Calculated properties

W3Si4 [I4/mmm, #139] by r2SCAN+SOC => near-Fermi-level density of states (DOS, window half-width ≈ 0.2 eV) 0.169 states/eV per atom
Ti5PtZn2 [I4/mmm, #139] by r2SCAN meta-GGA => near-Fermi-level density of states (DOS, window half-width ≈ 0.2 eV) 1.074 states/eV per atom
Hf2CSn [R3m], (11-20) surface, 4.9 Å film by DFT-LDA => near-Fermi-level density of states (DOS, window half-width ≈ 0.2 eV) 0.711 states/eV per atom
Sc4C2SbTe [P-6m2], (11-20) surface, 5.2 Å film by HSE06 hybrid DFT => near-Fermi-level density of states (DOS, window half-width ≈ 0.2 eV) 0.265 states/eV per atom
Ni3GeTe2 [P63/mmc, #194], free-standing 2D crystal, 2 layers by rVV10 => near-Fermi-level density of states (DOS, window half-width ≈ 0.2 eV) 0.658 states/eV per atom
V3WRu2(010) surface [Cmmm, #65], 19.1 Å film by HSEsol => near-Fermi-level density of states (DOS, window half-width ≈ 0.2 eV) 0.487 states/eV per atom
ordered Mg2In2.5Ga0.5, film with its surfaces parallel to the (001) planes, about 14 Å thick (on the ordered crystal's own axes), with Al for the outermost In by DFT (PBEsol) => near-Fermi-level density of states (DOS, window half-width ≈ 0.2 eV) 0.412 states/eV per atom
YNiZn3(010) surface [P21/m, #11], 6.0 Å film by DFT (PBEsol) => near-Fermi-level density of states (DOS, window half-width ≈ 0.2 eV) 0.566 states/eV per atom
Fe4Al3Si [P4/mmm, #123] by r2SCAN meta-GGA => near-Fermi-level density of states (DOS, window half-width ≈ 0.2 eV) 0.769 states/eV per atom, spin polarization near the Fermi level -67.44 %, max. atomic spin moment m_s 0.919 μB
SrAgCu2Sb2(10-10) surface [P-3m1, #164], 15.2 Å film by DFT (PBEsol) => near-Fermi-level density of states (DOS, window half-width ≈ 0.2 eV) 0.450 states/eV per atom
Ta8Pd(100) surface [I4/mmm, #139], 14.4 Å film by HSE06 hybrid DFT => near-Fermi-level density of states (DOS, window half-width ≈ 0.2 eV) 0.715 states/eV per atom
NbMo2 [I4/mmm], (110) surface, 9.0 Å film by DFT (PBEsol) (remark: doubtful) => near-Fermi-level density of states (DOS, window half-width ≈ 0.2 eV) 0.832 states/eV per atom
Pd2AuBi4(10-11) surface [R-3m, #166], 7.8 Å film by DFT-LDA => near-Fermi-level density of states (DOS, window half-width ≈ 0.2 eV) 0.349 states/eV per atom
NbCrN(101) surface [P4/nmm, #129], 5.5 Å film by r2SCAN+rVV10 => near-Fermi-level density of states (DOS, window half-width ≈ 0.2 eV) 0.612 states/eV per atom
ScAuIn [P-6m2], (11-20) surface, 7.0 Å film by HISS => near-Fermi-level density of states (DOS, window half-width ≈ 0.2 eV) 0.396 states/eV per atom
CaHg2(11-20) surface [P6/mmm, #191], 4.9 Å film by TASK (remark: doubtful) => near-Fermi-level density of states (DOS, window half-width ≈ 0.2 eV) 0.643 states/eV per atom
LaY2Sc2 [P4/mbm, #127] by r2SCAN meta-GGA => near-Fermi-level density of states (DOS, window half-width ≈ 0.2 eV) 1.331 states/eV per atom
ZrFeSb [P63mc] by r2SCAN meta-GGA => near-Fermi-level density of states (DOS, window half-width ≈ 0.2 eV) 0.479 states/eV per atom, spin polarization near the Fermi level -23.15 %, max. atomic spin moment m_s 2.147 μB
Ba5Ca(010) surface [Amm2, #38], 8.5 Å film by r2SCAN+SOC (remark: doubtful: the cells may differ in a second way, such as a distortion that only some of them made, so their differences needn't come from the stated change) => near-Fermi-level density of states (DOS, window half-width ≈ 0.2 eV) 1.589 states/eV per atom
SrIrRh2Ga4 [R-3m], (10-10) surface, 6.1 Å film by DFT (PBEsol) => near-Fermi-level density of states (DOS, window half-width ≈ 0.2 eV) 0.620 states/eV per atom
TaW2Mo [Immm, #71] by r2SCAN+SOC => near-Fermi-level density of states (DOS, window half-width ≈ 0.2 eV) 0.373 states/eV per atom, Fermi velocity averaged over the Fermi surface 7.393 10⁵ m/s
LaSnO(100) surface [P4/nmm, #129], 6.1 Å film by r2SCAN meta-GGA => near-Fermi-level density of states (DOS, window half-width ≈ 0.2 eV) 0.173 states/eV per atom
Cr2GaC [R-3m, #166] by DFT (PBEsol) => near-Fermi-level density of states (DOS, window half-width ≈ 0.2 eV) 0.821 states/eV per atom, Fermi velocity averaged over the Fermi surface 2.413 10⁵ m/s, spin polarization near the Fermi level -14.51 %, Hill shear modulus 75.93 GPa, Young's modulus E in the Hill approximation 200.5 GPa, c11 315.4 GPa
MgIn2As2(0001) surface [P63/mmc, #194], 8.6 Å film by r2SCAN meta-GGA => near-Fermi-level density of states (DOS, window half-width ≈ 0.2 eV) 0.710 states/eV per atom
Ta2Fe3Co, (10-10) film, about 12 Å thick (on the ordered crystal's own axes), with Mn for the outermost Fe by HSE06 hybrid DFT => near-Fermi-level density of states (DOS, window half-width ≈ 0.2 eV) 0.514 states/eV per atom, spin polarization near the Fermi level 9.22 %, max. atomic spin moment m_s 3.923 μB
Sr2Sb2Te [I4/mmm] by DFT (PBEsol) (remark: doubtful) => near-Fermi-level density of states (DOS, window half-width ≈ 0.2 eV) 0.129 states/eV per atom
Au2Zn3 [Fdd2], (100) surface, 4.6 Å film by DFT (PBEsol) => near-Fermi-level density of states (DOS, window half-width ≈ 0.2 eV) 0.379 states/eV per atom
Pd6Zn2B, film with its surfaces parallel to the (111) planes, about 9 Å thick (on the ordered crystal's own axes), with Rh for the outermost Pd by HSE12s => near-Fermi-level density of states (DOS, window half-width ≈ 0.2 eV) 0.502 states/eV per atom
LaAuZn2In [I-4m2, #119] by TASK => near-Fermi-level density of states (DOS, window half-width ≈ 0.2 eV) 0.559 states/eV per atom
Cu2Al [I41/amd], (001) surface, 5.6 Å film by DFT (PBEsol) => near-Fermi-level density of states (DOS, window half-width ≈ 0.2 eV) 0.428 states/eV per atom
NiAl5(10-10) surface [P-3m1, #164], 7.3 Å film by DFT (PBEsol) => near-Fermi-level density of states (DOS, window half-width ≈ 0.2 eV) 0.484 states/eV per atom
Zr3N2(0001) surface [R-3c, #167], 7.8 Å film by optB88-vdW => near-Fermi-level density of states (DOS, window half-width ≈ 0.2 eV) 0.591 states/eV per atom